Au2GeS3 (Cc)
functional: DFT (PBEsol)
unit-cell parameter a: 6.742 Å
unit cell dimension b: 11.95 Å
c: 6.668 Å
D_calc: 7.217 g/cm³
mean NN distance: 2.278 Å
interaxial angle β in the conventional cell: 105.3 deg

LiGaSSe (I212121), -1% biaxial strain in the (010) plane
functional: HSE06 hybrid DFT
unit-cell parameter a: 5.598 Å
unit cell dimension b: 5.839 Å
c: 10.48 Å
D_calc: 3.640 g/cm³
mean NN distance: 2.357 Å
longest Ga–neighbour distance in the first coordination sphere: 2.401 Å

Zr2SSeTe2 (R3m)
functional: rVV10
unit-cell parameter a: 3.810 Å
c: 39.97 Å
D_calc: 5.439 g/cm³
mean NN distance: 2.762 Å

MnPtO4 (I4_1md)
functional: r2SCAN meta-GGA
unit-cell parameter a: 6.322 Å
c: 6.024 Å
D_calc: 8.662 g/cm³
mean NN distance: 1.897 Å

Al4NAs2Bi (I-4)
functional: r2SCAN meta-GGA
unit-cell parameter a: 5.521 Å
c: 10.83 Å
D_calc: 4.835 g/cm³
mean NN distance: 2.183 Å

Cd2HgZnTe4 (P3m1)
functional: HSE06 hybrid DFT
unit-cell parameter a: 4.559 Å
c: 15.01 Å
D_calc: 6.153 g/cm³
mean NN distance: 2.774 Å
minimum first-shell coordination distance d_min of Cd: 2.819 Å
longest Cd–neighbour distance in the first coordination sphere: 2.845 Å

SnPtO4 (P2/m)
functional: r2SCAN meta-GGA
unit-cell parameter a: 4.627 Å
unit cell dimension b: 3.206 Å
c: 4.676 Å
D_calc: 9.046 g/cm³
mean NN distance: 2.015 Å
interaxial angle β in the conventional cell: 90.48 deg

CaWS4 (I4_1/a)
functional: HSE06 hybrid DFT
unit-cell parameter a: 6.199 Å
c: 15.38 Å
D_calc: 3.958 g/cm³
mean NN distance: 2.317 Å

Pb4SeTe3 (Pmmm)
functional: r2SCAN meta-GGA
unit-cell parameter a: 4.552 Å
unit cell dimension b: 6.473 Å
c: 9.112 Å
D_calc: 7.983 g/cm³
mean NN distance: 3.190 Å

In2Te (R-3m), at 6 GPa
functional: r2SCAN meta-GGA
unit-cell parameter a: 4.049 Å
c: 34.13 Å
D_calc: 7.347 g/cm³
mean NN distance: 2.998 Å
minimum first-shell coordination distance d_min of In: 2.980 Å
longest In–neighbour distance in the first coordination sphere: 3.038 Å
experiment: In2Te (phase not stated) at ambient pressure: density = 6.47 g/cm³

K2PbGeBr6 (R3), at a pressure of 3 GPa
functional: HSE06 hybrid DFT
unit-cell parameter a: 7.840 Å
c: 17.93 Å
D_calc: 4.372 g/cm³
mean NN distance: 2.833 Å
minimum first-shell coordination distance d_min of Pb: 2.920 Å
longest Pb–neighbour distance in the first coordination sphere: 2.951 Å

GaAlB2N4 (R3m), at a pressure of 10 GPa
functional: r2SCAN meta-GGA
unit-cell parameter a: 2.828 Å
c: 28.05 Å
D_calc: 4.471 g/cm³
mean NN distance: 1.647 Å
minimum first-shell coordination distance d_min of Ga: 1.841 Å
longest Ga–neighbour distance in the first coordination sphere: 1.911 Å